* TiSiC₂ (P3m1, trigonal), iron dopant on a silicon site (site 4 of 4), site fraction 1/12: r²SCAN total spin moment per cell 3.998 μB, largest atomic spin magnetic moment 3.070 μB
* Nb5Se2S2 (C2/m): optB88-vdW (remark: doubtful: it includes the strain energy of another functional's geometry) formation energy per atom -0.82 eV per atom
* Mg₂Zn₃S₃Se₂ (R3m, rhombohedral): PW91 directional harmonic mean hole mass ⟨1/mh*⟩⁻¹ 0.438 m_e
* Rh₃Si₂(0001) surface (P3̄m1, trigonal), 10.1 Å thick film: revPBE vacuum work function 4.24 eV
* Mg₅ZnO₆ (P31m, trigonal): HSE06@PBE calculated E_gap 4.56 eV
* CsGeBr₂Cl(010) surface (Cm, monoclinic), 4.0 Å thick film: rSCAN (remark: doubtful: it includes the strain energy of another functional's geometry) E_surf 0.11 J m⁻²
* GeAsSe, In substituting for Ge (site 2 of 2) in a sheet, 1 in 8: PBEsol a-axis lattice constant 5.049 Å, b lattice parameter 10.30 Å, vertical distance between the top and bottom atoms 3.729 Å, average nearest-neighbor distance at the 4-coordinate dopant site 2.628 Å, relative variation of the area per atom 1.504 %
* WMoN₂(112̄0) surface (P3m1, trigonal), 5.8 Å thick film: PET-MAD-S 1.6 (machine-learned potential) E_surf 1.35 J m⁻²